First-principles data

A neutral Pd-on-Y antisite defect in tetragonal LaYPd2 (P4/mmm, No. 123) (32-atom cell) was studied in r2SCAN meta-GGA, where its mean radial shift ⟨Δr⟩ of the defect's first neighbours (negative if inward) equals 0.117 Å and its max. displacement of host atoms equals 0.505 Å.
A neutral Ge vacancy in Sn3GeSi2 (I-4m2) (30-atom cell) was studied in r2SCAN meta-GGA, where its mean radial shift ⟨Δr⟩ of the defect's first neighbours (negative if inward) equals -0.323 Å and its max. displacement of host atoms equals 0.355 Å.
A neutral Sc-site vacancy (next to 1 B and 5 Cl) in monoclinic Sc4BBrCl4 (C2/m, No. 12) (30-atom cell) was studied in r2SCAN meta-GGA, where its mean radial shift ⟨Δr⟩ of the defect's first neighbours (negative if inward) equals 0.097 Å and its max. displacement of host atoms equals 0.212 Å.
Within DFT (PBEsol), a neutral P-site vacancy in tetragonal ZrMnFeP2 (I-4m2, No. 119) (25-atom cell) is found to have a mean radial shift ⟨Δr⟩ of the defect's first neighbours (negative if inward) of -0.131 Å and a max. displacement of host atoms of 0.225 Å.
Within r2SCAN meta-GGA, a neutral Pd-on-Ag antisite defect in tetragonal La2Pd3AgP4 (P-4m2, No. 115) (40-atom cell) is found to have a mean radial shift ⟨Δr⟩ of the defect's first neighbours (negative if inward) of -0.078 Å and a max. displacement of host atoms of 0.078 Å.
Within r2SCAN meta-GGA, a neutral P-site vacancy (site 1 of 6) in triclinic In2Ga5P6As (P1, No. 1) (42-atom cell) is found to have a mean radial shift ⟨Δr⟩ of the defect's first neighbours (negative if inward) of -0.234 Å and a max. displacement of host atoms of 0.460 Å.
A neutral Ru-on-Fe antisite defect in tetragonal ScRuFe2C (P4/mmm, No. 123) (30-atom cell) was studied in r2SCAN meta-GGA, where its mean radial shift ⟨Δr⟩ of the defect's first neighbours (negative if inward) equals 0.087 Å and its max. displacement of host atoms equals 0.087 Å.
Within r2SCAN meta-GGA, a neutral Ca-site vacancy (5-fold site) in orthorhombic Ca2CdAs2 (Cmc21, No. 36) (30-atom cell) is found to have a mean radial shift ⟨Δr⟩ of the defect's first neighbours (negative if inward) of 0.127 Å and a max. displacement of host atoms of 0.453 Å.
A neutral Co-on-Zr antisite defect in rhombohedral Hf3ZrCo4 (R-3m, No. 166) (32-atom cell) was studied in r2SCAN meta-GGA, where its mean radial shift ⟨Δr⟩ of the defect's first neighbours (negative if inward) equals -0.002 Å and its max. displacement of host atoms equals 0.109 Å.
A neutral Ru-on-Co antisite (site 2 of 2) in MoRu4Co3 (Cmm2) (32-atom cell) was studied in DFT (PBEsol), where its mean radial shift ⟨Δr⟩ of the defect's first neighbours (negative if inward) equals 0.020 Å and its max. displacement of host atoms equals 0.036 Å.
A neutral Rh-on-Zr antisite defect in tetragonal ZrIrRhIn (I-4m2, No. 119) (32-atom cell) was studied in r2SCAN meta-GGA, where its mean radial shift ⟨Δr⟩ of the defect's first neighbours (negative if inward) equals -0.052 Å and its max. displacement of host atoms equals 0.115 Å.
Within r2SCAN meta-GGA, a neutral K-on-Na antisite defect in trigonal CsKNaP (P-3m1, No. 164) (32-atom cell) is found to have a mean radial shift ⟨Δr⟩ of the defect's first neighbours (negative if inward) of 0.112 Å and a max. displacement of host atoms of 0.112 Å.
Within DFT (PBEsol), a neutral Se-on-Sn antisite defect (site 2 of 2) in trigonal Sn2GeSe3 (P3m1, No. 156) (24-atom cell) is found to have a mean radial shift ⟨Δr⟩ of the defect's first neighbours (negative if inward) of 0.050 Å and a max. displacement of host atoms of 0.181 Å.
A neutral Bi-on-Te antisite defect (next to 2 Bi and 1 Sb) in triclinic Bi5SbS4Te5 (P1, No. 1) (30-atom cell) was studied in rVV10, where its mean radial shift ⟨Δr⟩ of the defect's first neighbours (negative if inward) equals -0.028 Å and its max. displacement of host atoms equals 0.262 Å.
A neutral Zr-site vacancy in tetragonal HfZrAu2Ge4 (P4mm, No. 99) (32-atom cell) was studied in r2SCAN meta-GGA, where its mean radial shift ⟨Δr⟩ of the defect's first neighbours (negative if inward) equals -0.060 Å and its max. displacement of host atoms equals 0.079 Å.
Within r2SCAN meta-GGA, a neutral Sb-site vacancy in hexagonal La2AsSb (P63/mmc, No. 194) (32-atom cell) is found to have a mean radial shift ⟨Δr⟩ of the defect's first neighbours (negative if inward) of 0.066 Å and a max. displacement of host atoms of 0.068 Å.